DFT results

Cs₂Cu₂Cd₂SeS₃ (space group No. 8) was studied in r2SCAN meta-GGA, where its θ_D^el equals 152.6 K.
Within PET-OMat-S (machine-learned potential), Fe₂Ge₈As₃P₅ (space group No. 1) is found to have a θ_D^el of 417.5 K.
NbW₃ (space group No. 71) was studied in MACE-MPA-0 (machine-learned potential), where its θ_D^el equals 366.6 K.
Ir₂Ni₅Ga (space group No. 69) was studied in r2SCAN meta-GGA, where its θ_D^el equals 391.8 K.
Ni3Sb2As2 (space group P21/c) was studied in DFT (PBEsol), where its θ_D^el equals 306.9 K.
Mn₄CoTe₆ (space group No. 148) was studied in PET-OMat-S (machine-learned potential), where its θ_D^el equals 211.0 K.
Within DFT (PBEsol), La₄PdPS₂ (space group No. 10) is found to have a θ_D^el of 268.7 K.
Within MACE-MPA-0 (machine-learned potential), Cu2ReCo3Si3 (space group Amm2) (remark: doubtful: it relaxed to a cell whose proportions differ from the given one's by over 8%) is found to have a θ_D^el of 366.1 K.
Zn₃TlInSe₆ (space group No. 146) was studied in PET-OMat-S+D3(BJ) (machine-learned potential), where its θ_D^el equals 209.8 K.
Within PET-OMAD-S (machine-learned potential), Sn₃Ge₂Si (space group No. 8) is found to have a θ_D^el of 240.6 K.
ordered Cd₀.₈Hg₀.₂Te (space group No. 119) was studied in DFT (PBEsol), where its θ_D^el equals 155.1 K.
Within Stillinger-Weber (force field), Zn4Se2STe (space group I-42m) is found to have a θ_D^el of 297.4 K.
Within DFT (PBEsol), BaH₂TeO₂F₄ (space group No. 31) is found to have a θ_D^el of 278.3 K.
Within PET-OMat-S (machine-learned potential), Ni₆AuAg₃InSn (space group No. 156) is found to have a θ_D^el of 259.2 K.
Pt₃Au (space group No. 221) was studied in EAM (force field), where its θ_D^el equals 203.9 K.
Within r2SCAN meta-GGA, MgGa₂Se₂Te₂ (space group No. 1) is found to have a θ_D^el of 214.1 K.
VRu2Zn (space group Immm) was studied in r2SCAN meta-GGA, where its θ_D^el equals 434.4 K.
Within PET-OMat-S (machine-learned potential), Cs₂ZnSbH (space group No. 11) is found to have a θ_D^el of 123.3 K.
Within r2SCAN meta-GGA, ZrPd₃Hg₄ (space group No. 139) is found to have a θ_D^el of 162.4 K.
Within DFT (PBEsol), Sn3AsTe2 (space group C2/m) is found to have a θ_D^el of 197.0 K.
SrGaNbO₅ (space group No. 15) was studied in SevenNet-0 (machine-learned potential), where its θ_D^el equals 433.4 K.
Within PET-MAD-S 1.6 (machine-learned potential), AgZn₂GaTe₄ (space group No. 6) is found to have a θ_D^el of 186.2 K.
Within DFT (PBEsol), La₂C₂N₄ClF (space group No. 6) is found to have a θ_D^el of 371.4 K and a harmonic average of the effective mass of holes over crystal directions of 3.064 mₑ.
Ru₂B₃C (space group No. 42) was studied in MACE-MPA-0 (machine-learned potential), where its θ_D^el equals 714.1 K.
Ta₂CuCo₃Al₃ (space group No. 38) was studied in MACE-MPA-0 (machine-learned potential), where its θ_D^el equals 361.7 K.
Within SevenNet-0 (machine-learned potential), Ti₂NiPtGe₂ (space group No. 115) is found to have a θ_D^el of 229.6 K.
Ge₄C (space group No. 12) was studied in PET-OMat-S (machine-learned potential), where its θ_D^el equals 395.8 K.
Within PET-OMAD-S (machine-learned potential), Ta₂Re₅ (space group No. 12) is found to have a θ_D^el of 302.8 K.
Zr3CrO (space group Cmcm) was studied in PET-OMat-S (machine-learned potential), where its θ_D^el equals 360.2 K.
ScInSi₂O₇ (space group No. 74) was studied in r2SCAN meta-GGA, where its θ_D^el equals 792.4 K.
VNi (space group No. 123) was studied in DFT (PBEsol), where its θ_D^el equals 505.6 K.
Ti₂W₂C₃ (space group No. 12) was studied in DFT (PBEsol), where its θ_D^el equals 595.8 K.